Calculated properties

[DFT (r2SCAN)] Hg7O3Cl2 (Pbcm, no. 57), +2% biaxial (001) strain at constant perpendicular cell length: energy relative to the unstrained cell = 6.360 meV/atom, mean in-plane stress, positive in tension = 2.131 GPa
[hybrid DFT (HSE06)] Pt2PdMn3 intermetallic (P3m1, no. 156) (remark: not the ground state): magnetic moment = 2.3 μB per atom